SnCa6SiO2 (Pmma) by r²SCAN => formation enthalpy -1.73 eV per atom
VSiGe (P3212) by OFR2 (remark: doubtful: it includes the strain energy of another functional's geometry) => formation enthalpy -0.26 eV per atom
Pt5PdGe2Si (Amm2) by HSE06 (remark: doubtful: it includes the strain energy of another functional's geometry) => formation enthalpy -0.69 eV per atom
Sn3AgCu2Sb3 (R3) by HSE06 (remark: doubtful: it includes the strain energy of another functional's geometry) => formation enthalpy 0.13 eV per atom
Ni2PtTi2 (P4/mbm) by HSE06 (remark: doubtful: it includes the strain energy of another functional's geometry) => formation enthalpy -0.69 eV per atom
CuRh3Ti2 (P-3m1) by r2SCAN+SOC (remark: doubtful: it includes the strain energy of another functional's geometry) => formation enthalpy -0.73 eV per atom
TiSc2O5 (Cmcm) by PBEsol => formation enthalpy -3.48 eV per atom
Ru8Nb3TaTi4 (R-3m) by HSE06 => formation enthalpy -0.69 eV per atom
Ag3K3Sb2 (R-3m) by r²SCAN => formation enthalpy -0.43 eV per atom
NbTaTi2Se8 (Cm) by HSE06 (remark: doubtful: it includes the strain energy of another functional's geometry) => formation enthalpy -0.82 eV per atom
Cu2CaGeS4 (I-42m) by SG4 (remark: doubtful: it includes the strain energy of another functional's geometry) => formation enthalpy -0.70 eV per atom
chalcopyrite SnMgAs2 by PBEsol => formation enthalpy -0.27 eV per atom
InSrBF6 (P1) by TM (remark: doubtful: it includes the strain energy of another functional's geometry) => formation enthalpy -2.91 eV per atom
TiSc4Sb5 (I4/mmm) by HSE06 (remark: doubtful: it includes the strain energy of another functional's geometry) => formation enthalpy -0.97 eV per atom
Fe4ZrSi2 (P42/mnm) by HSE06 (remark: doubtful: it includes the strain energy of another functional's geometry) => formation enthalpy -0.21 eV per atom
Pt2Ni3Si2 (C2/m) by PBEsol => formation enthalpy -0.58 eV per atom